Calculated properties

rev-vdW-DF2 on r²SCAN+rVV10 geometries gives one NH3 molecule on free-standing monolayer h-BN with a ten-atom hole (two fused rings) whose 8 rim atoms each carry one H (the relaxed defect's two sides differ, and one is called the upper) (remark: r2SCAN+rVV10 missed its lab check on the few such cases measured) an adsorption energy (in its physisorption well on the upper side, negative if bound) of -0.330 eV.
BEEF-vdW on rescaled rev-vdW-DF2 geometries predicts that atomic N on the Si-terminated tetragonal MoSi2(112) surface (1.2 N atoms/nm², most stable site) (remark: the same calculation in rev-vdW-DF2 missed its lab check on pure metals) has an energy change on dissociating gaseous NH3 into one N adatom and 3/2 H2(g) (negative if energy is released) of -0.01 eV.
RPBE-D3//r²SCAN+rVV10 predicts that AlMe3 adsorbed on fluorinated wurtzite ZnO(10-10), with 11.9 F per nm² (coverage 0.75 per nm², intact) (remark: not checked against measurements; the surface is metastable, as it has a lower form; a bond of the surface opens) has an Ead with ½ E(Al2Me6) as the gas-phase reference of -1.04 eV.
BEEF-vdW on rescaled rev-vdW-DF2 geometries predicts that atomic F on the Si-terminated tetragonal WSi2(112) surface (1.2 F atoms/nm², most stable site) (remark: the same calculation in rev-vdW-DF2 missed its lab check on pure metals) has an adsorption energy (F taken from gaseous HF minus ½ H2, negative if exothermic) of -1.83 eV.
rev-vdW-DF2 on r²SCAN+rVV10 geometries gives a single HF molecule interacting with a perfect freestanding hexagonal SiO2 bilayer (remark: r2SCAN+rVV10 missed its lab check on the few such cases measured) a ΔE_ads in the physisorption well (negative when bound) of -0.195 eV and an energy in the potential well inside the pore with respect to the isolated gas species of -0.30 eV.
rev-vdW-DF2 on r²SCAN+rVV10 geometries predicts that one H2 molecule on free-standing pristine monolayer 1H-MoSe2 (remark: r2SCAN+rVV10 missed its lab check on the few such cases measured) has a ΔE_ads in the physisorption well (negative when bound) of -0.046 eV.
r²SCAN+rVV10 on rescaled rev-vdW-DF2 geometries predicts that an adatom of hydrogen on the (100)-oriented palladium surface (1.6 H atoms/nm², most stable site) (remark: the same calculation in rev-vdW-DF2 missed its lab check on pure metals) has an E_ads(H) vs. ½ H2(g) (exothermic if < 0) of -0.58 eV.
rev-vdW-DF2 predicts that atomic Cl on the Si-terminated C54-TiSi2(111) surface (axes a < b < c, 1.5 Cl atoms/nm², most stable site) (remark: this method missed its lab check on pure metals; the clean surface is partly reconstructed) has an adsorption energy (Cl taken from gaseous HCl minus ½ H2, negative if exothermic) of -1.04 eV.
RPBE predicts that BH3 adsorbed on the bare (0001) facet of Co (coverage 1.19 per nm², intact) (remark: the same calculation in r2SCAN+rVV10 missed its lab check) has an adsorption energy using one-half the total energy of free B2H6 as the zero of -0.77 eV.
HSE06-D3//r²SCAN+rVV10 gives AlCl3 adsorbed on the hydroxylated anatase TiO2 (001) surface (4.7 terminal OH nm⁻²) (coverage 0.78 per nm², intact) (remark: not checked against measurements; the real surface's reconstruction is left out) an adsorption energy using one-half the total energy of free Al2Cl6 as the zero of -1.68 eV.
r²SCAN+rVV10 gives AlMe3 adsorbed on bare α-Al2O3(0001) (coverage 0.73 per nm², intact) (remark: not checked against measurements; at best metastable, as a reacted form is lower in r2SCAN+rVV10) an Ead with ½ E(Al2Me6) as the gas-phase reference of -3.41 eV.
r²SCAN+rVV10 predicts that Al(CH3)3 adsorbed on the bare Cu2O(111) surface (coverage 0.81 per nm², intact) (remark: not checked against measurements; at best metastable, as a reacted form is lower in r2SCAN+rVV10) has an Ead with ½ E(Al2Me6) as the gas-phase reference of -1.86 eV.